Simulation summary

When the reaction O-[C3H9Si]* + Hf(NEtMe)4 → O-Hf(NEtMe)3* + [C3H9Si]NEtMe (Hf(NEtMe)4 = tetrakis(ethylmethylamido)hafnium) at a full inhibitor layer of (dimethylamino)trimethylsilane (bound by SiMe3(NMe2) + H* → SiC3H9* + C2H7N; 2.8 per nm²) on amorphous SiO2 surface with an OH density of 4.1 nm⁻² (1.45 nm² supercell, gas pressure 10 Pa) is calculated with transition-state theory on HSE06-D3(BJ)//r2SCAN+rVV10 (remark: not checked against measurements; a higher saddle may lie on the way; from a constrained structure, not a true saddle; one patch of a glass that a learned potential made; the slab has a lower form; with estimated vibrations), the log10 of the net rate per site in s⁻¹, ignoring competing reactions (150 °C) is -33.7, the log10 of the net rate per site in s⁻¹, ignoring competing reactions (250 °C) is -28.8 and the log10 of the net rate per site in s⁻¹, ignoring competing reactions (350 °C) is -25.4.

We ran transition-state theory on rev-vdW-DF2//r2SCAN+rVV10 on the reaction C2H3O2* + H2 → AcOH + H* at a full inhibitor layer of acetic acid (bound by AcOH + NH2* → C2H3O2* + NH3; 4.3 per nm²) on amorphous Si3N4 with 4.3 NH2 and 4.3 NH per nm² (1.16 nm² cell, gas at 10 Pa) (remark: r2SCAN+rVV10 missed its lab check on layers' densities and losses; its edge-sharing tetrahedra may be unusually reactive; one patch of a glass that a learned potential made; the loss may only thin the layer; the slab has a lower form) and found that its log10 of the net rate per site in s⁻¹, ignoring competing reactions (150 °C) is -21.1, its log10 of the net rate per site in s⁻¹, ignoring competing reactions (250 °C) is -16.8, its log10 of the net rate per site in s⁻¹, ignoring competing reactions (350 °C) is -13.8 and its log10 of the net rate per site in s⁻¹, ignoring competing reactions (450 °C) is -11.7.

When the reaction [O]* + MoCl5 → Cl* + [O]MoCl4* at a full inhibitor layer of CF3COOH (bound by CF3COOH → C2OF3* + O* + ½ H2; 3.4 per nm²) on bare W(110) surface (1.48 nm² supercell, gas pressure 10 Pa) is calculated with transition-state theory on r2SCAN+rVV10 (remark: not checked against measurements; other bonds change too; the product can fall back, so it assumes a further step that takes 1 s; with estimated vibrations), the log10 of the net rate per site in s⁻¹, ignoring competing reactions (250 °C) is 4.1, the log10 of the net rate per site in s⁻¹, ignoring competing reactions (400 °C) is 1.7 and the log10 of the net rate per site in s⁻¹, ignoring competing reactions (550 °C) is -1.1.

We ran transition-state theory on r2SCAN+rVV10 on the reaction O-H* + Hf(MeCp)2Me(OMe) → O-Hf(MeCp)2Me* + MeOH (Hf(MeCp)2Me(OMe) = methoxo(methyl)bis(methylcyclopentadienyl)hafnium) at a full inhibitor layer of butanethiol (bound by BuSH + OH* → C4H9S* + H2O; 3.3 per nm²), less one molecule per cell, on amorphous HfO2 surface with an OH density of 6.7 nm⁻² (1.19 nm² supercell, gas pressure 10 Pa) (remark: not checked against measurements; one patch of a glass that a learned potential made; with estimated vibrations) and found that its log10 of the net rate per site in s⁻¹, ignoring competing reactions (150 °C) is -0.6, its log10 of the net rate per site in s⁻¹, ignoring competing reactions (250 °C) is -0.6 and its log10 of the net rate per site in s⁻¹, ignoring competing reactions (350 °C) is -0.9.

We ran transition-state theory on HSE06-D3(BJ)//r2SCAN+rVV10 on the reaction [CHO2]* + Mo(CO)6 → [CHO2]Mo(CO)5* + CO at a full inhibitor layer of HCOOH (bound by HCOOH + OH* → CHO2* + H2O; 4.5 per nm²), less one molecule per cell, on amorphous Al2O3 with 7.2 OH per nm² (1.11 nm² cell, gas at 10 Pa) (remark: not checked against measurements; an unconfirmed saddle; one patch of a glass that a learned potential made; the slab has a lower form; with estimated vibrations) and found that its log10 of the net rate per site in s⁻¹, ignoring competing reactions (150 °C) is -9.0, its log10 of the net rate per site in s⁻¹, ignoring competing reactions (250 °C) is -7.3 and its log10 of the net rate per site in s⁻¹, ignoring competing reactions (350 °C) is -6.2.

We ran transition-state theory on rev-vdW-DF2//r2SCAN+rVV10 on the reaction CoCp(CO)2 → C7H4CoO2* + H* (by C-H scission; CoCp(CO)2 = dicarbonyl(cyclopentadienyl)cobalt) at a full inhibitor layer of acetylacetone (enol) (bound by Hacac → C5H7O2* + ½ H2; 2.5 per nm²) on bare Ru(0001) surface (1.57 nm² supercell, gas pressure 10 Pa) (remark: not checked against measurements; assumes that the H is carried off; the inhibitors move aside, over an unknown barrier; with estimated vibrations) and found that its log10 of the net rate per site in s⁻¹, ignoring competing reactions (150 °C) is -6.6, its log10 of the net rate per site in s⁻¹, ignoring competing reactions (250 °C) is -5.6 and its log10 of the net rate per site in s⁻¹, ignoring competing reactions (350 °C) is -5.0.